LaZr4Zn5 (P4/mmm) by r2SCAN meta-GGA -> bulk modulus −V(∂P/∂V) 95.0 GPa
Nb$_5$Ta$_2$Ti$_2$ (P$\bar{1}$) by r2SCAN meta-GGA -> width of the hyperbolic frequency range 0.00 eV, mean interband ε″ (800–2500 nm) 55
Pt$_3$Co$_4$Fe (Immm) by r2SCAN meta-GGA -> shortest Co–Co bond length 2.49 Å, shortest Co–Pt distance 2.56 Å, shortest Fe–Pt distance 2.65 Å
Ba2YCu4O8 (Cmmm) by r2SCAN meta-GGA -> electron occupation of the 5p subshell per barium atom 5.9, centre of gravity of the occupied Ba 5p states with respect to the Fermi energy -11.38 eV, electron occupation of the 4d subshell per yttrium atom 1.2, centre of gravity of the occupied Y 4d states with respect to the Fermi energy -3.73 eV, electron occupation of the 3d subshell per copper atom 9.2, centre of gravity of the occupied Cu 3d states with respect to the Fermi energy -2.86 eV
C$_{18}$H$_{32}$CuN$_2$O$_8$P$_2$ (P$\bar{1}$) by r2SCAN+rVV10 -> avg. Bader vol. (N) 12.2 Å^3, avg. Bader vol. (H) 5.5 Å^3, avg. Bader vol. (Cu) 9.6 Å^3, avg. Bader vol. (C) 9.9 Å^3, avg. Bader vol. (P) 3.5 Å^3, avg. Bader vol. (O) 16.8 Å^3
UKO$_3$ (Pm$\bar{3}$m) by r2SCAN+U shifted to the HSE06 gap -> lowest photon energy with direct absorption coefficient α$_{dir}$ ≥ 10 μm⁻¹ 5.09 eV, direct absorption coefficient at 589 nm 0.00 per μm, maximum theoretical PV efficiency for a 0.5-micrometer-thick absorber (direct absorption only) 0.0 %
Pt$_2$Ca$_2$Si$_3$ (Cmcm) by r2SCAN meta-GGA -> electronic density of states N(E$_F$) with SO coupling 0.26 per eV per atom, E$_{coh}$ with spin-orbit coupling 4.90 eV atom⁻¹
WV$_3$Nb (C2/m) by r2SCAN meta-GGA -> V$_{zz}$(Nb) 4.28 ×10²¹ V/m², quadrupole asymmetry parameter for niobium 0.23, Nb NQCC (absolute value) 33.1 MHz, Nb NQR frequency ν$_{NQR}$ (highest line) 5.49 MHz, V$_{zz}$(W) -5.81 ×10²¹ V/m², quadrupole asymmetry parameter for tungsten 0.74
C5H6OS2 (Pna21) by HSE06 hybrid DFT -> calculated band gap 4.0 eV
AlAgY$_6$ (I4/mmm) by r2SCAN meta-GGA -> shear modulus 30.7 GPa, Young's modulus 76.6 GPa, transverse contraction ratio 0.25, mass per unit volume 4.84 g/cm³, bulk modulus −V(∂P/∂V) 50.8 GPa, A^U 0.88
CaNa$_2$P$_4$O$_{12}$ (P4/nbm) by r2SCAN meta-GGA -> avg. Bader vol. (Na) 8.2 Å^3, avg. Bader vol. (Ca) 11.8 Å^3, avg. Bader vol. (P) 2.8 Å^3, avg. Bader vol. (O) 15.6 Å^3
Y$_4$La$_3$S$_8$ (C2/m) by r2SCAN meta-GGA -> width of the hyperbolic frequency range 0.00 eV, mean interband ε″ (800–2500 nm) 5.2
PbCl2-type SrF$_2$ by r2SCAN meta-GGA -> avg. Bader vol. (Sr) 15.8 Å^3, avg. Bader vol. (F) 14.1 Å^3
MoNb$_{12}$O$_{33}$ (P1) by r2SCAN meta-GGA -> elastic stiffness C24 -45.5 GPa, elastic stiffness C25 -0.3 GPa, elastic stiffness C26 -0.2 GPa, elastic stiffness C34 48.5 GPa, elastic stiffness C35 -0.1 GPa, elastic stiffness C36 0.1 GPa
NiSbP (P2$_1$3) by r2SCAN meta-GGA -> density of electronic states at ε$_F$ 0.25 per eV per atom
MoTaC (P4/nmm) by r2SCAN meta-GGA -> volume-normalised absorption cross-section of a small spherical particle in water over 400–700 nm 14 μm²/μm³, volume-normalised absorption cross-section of a small spherical particle in water over 700–1350 nm 5.4 μm²/μm³
Mo2B3 (Cmcm) by r2SCAN meta-GGA -> L* 84, a* 0.00, color parameter b* 7, chroma C* 7
TiAl$_2$MnO$_6$ (R3) by r2SCAN+U -> elastic stiffness C15 5.2 GPa
CrCaSrF$_7$ (Pnma) by r2SCAN+U shifted to the HSE06 gap -> lowest photon energy with direct absorption coefficient α$_{dir}$ ≥ 1 μm⁻¹ 6.33 eV, calculated optical absorption onset relative to E$_g$ 0.39 eV, lowest photon energy with direct absorption coefficient α$_{dir}$ ≥ 10 μm⁻¹ 8.70 eV, direct absorption coefficient at 589 nm 0.00 per μm, maximum theoretical PV efficiency for a 0.5-micrometer-thick absorber (direct absorption only) 0.0 %
CrZnCsSe$_3$ (P2$_1$/m) by r2SCAN+rVV10 -> electron DOS mass m$_{de}$ 0.57 m_0, 300 K effective density of conduction-band states N$_C$ 1.1e+19 cm^-3, ΔE to next CB (same spin) 0.36 eV, energy separation to the opposite-spin conduction band minimum 0.92 eV, hole effective mass m$_h$* 1.5 m_0, density-of-states mass m$_d$* for holes 1.5 m_0
Ag2SBr2 (C2/m) by r2SCAN+rVV10 -> shortest S–S bond length 1.94 Å, shortest Ag–S distance 2.57 Å, shortest Ag–Br distance 2.75 Å
SrGaWO5 (C2/c) by r2SCAN+U -> average QTAIM charge of Sr 1.66 e, average QTAIM charge of Ga 1.93 e, average QTAIM charge of W 2.93 e, average QTAIM charge of O -1.30 e
Am$_2$NpN$_4$ (Pbam) by r2SCAN meta-GGA -> electron occupation of the 6d subshell per neptunium atom 1.8, centre of gravity of the occupied Np 6d states with respect to the Fermi energy -3.54 eV, electron occupation of the 5f subshell per neptunium atom 3.8, centre of gravity of the occupied Np 5f states with respect to the Fermi energy -1.57 eV, electron occupation of the 6d subshell per americium atom 1.4, centre of gravity of the occupied Am 6d states with respect to the Fermi energy -3.12 eV
Ba9Mg4H (I4/m) by r2SCAN meta-GGA -> V$_{zz}$(Mg) -0.51 ×10²¹ V/m², quadrupole asymmetry parameter for magnesium 0.52, Mg NQCC (absolute value) 2.44 MHz, Mg NQR frequency ν$_{NQR}$ (highest line) 0.699 MHz, V$_{zz}$(H) -0.03 ×10²¹ V/m²
Zn$_4$Ni$_2$Sc$_3$ (C2/m) by r2SCAN meta-GGA -> 3d-projected local density of states at the Fermi level per eV per scandium atom 0.78, 3d-projected local density of states at the Fermi level per eV per nickel atom 0.36, 3d-projected local density of states at the Fermi level per eV per zinc atom 0.009
GaIrY (Pnma) by r2SCAN meta-GGA (remark: metallic, and in good metals electrons carry most of the heat) -> bulk-to-shear modulus ratio 3.86, v$_l$ 4.18 km/s, v$_t$ 1.84 km/s, mean sound speed 2.07 km/s, Θ$_D$ 232 K, minimum lattice thermal conductivity 0.62 W m⁻¹ K⁻¹
Ag3(SeO4)F (P-43m) by r2SCAN meta-GGA -> splitting of the top two valence bands 0.10 eV
CuSrN (C2/c) by r2SCAN meta-GGA -> elastic stiffness C46 -2.3 GPa
ordered Sc$_2$Mg$_{0.5}$Zn$_{0.5}$Rh (R$\bar{3}$m) by r2SCAN meta-GGA -> unscreened free-electron (Drude) plasma energy 3.84 eV, lowest bare plasma energy over all polarisations 3.65 eV, lowest plasmon energy 13.14 eV, absorptance averaged over the solar spectrum in the opaque limit 46 %, visible light transmittance of a 10 nm film 42 %, width of the hyperbolic frequency range 0.00 eV
PuK$_2$Cs$_3$F$_9$ (P$\bar{3}$m1) by r2SCAN meta-GGA -> calculated band gap 1.5 eV
Au$_2$Mg$_3$Ba (P6/mmm) by r2SCAN meta-GGA -> density of electronic states at ε$_F$ 0.47 per eV per atom
WHo$_6$O$_{12}$ (R$\bar{3}$) by r2SCAN meta-GGA -> valence-band hole effective mass within the ab plane 2.6 m_0, hole effective mass along the c axis 8.3 m_0